Computed values

[r2SCAN molecular dynamics] a-SiO2 with 2.1 OSi(CH3)3 and 2.1 OH per nm², recoil ejection of H from the surface, T = 0 K, cell area A = 1.45 nm², E_recoil = 8.55 eV, outward and ⊥ surface, H bound to 1 surface O, height −3.80 Å relative to the topmost atom, single trajectory (remark: a learned potential made the glass): height gained by the hydrogen atom after 15.12 fs = 3.55 Å, height gained by the hydrogen atom after 18.27 fs = 4.04 Å, height gained by the hydrogen atom after 21.54 fs = 4.54 Å, height gained by the hydrogen atom after 24.84 fs = 5.04 Å, height gained by the hydrogen atom after 28.13 fs = 5.54 Å, height gained by the hydrogen atom after 31.43 fs = 6.04 Å
[r2SCAN molecular dynamics] hydroxylated monoclinic ZrO2(001) with 7.5 bridging OH per nm², recoil ejection of H from the surface, 1.07 nm² slab at 0 K, outermost H with 1 bond to substrate O, launched at 6.695 eV along the outward normal, single run: height gained by the hydrogen atom after 1.56 fs = 0.53 Å, height gained by the hydrogen atom after 3.48 fs = 1.04 Å, height gained by the hydrogen atom after 6.55 fs = 1.54 Å, height gained by the hydrogen atom after 11.37 fs = 2.05 Å, height gained by the hydrogen atom after 16.3 fs = 2.52 Å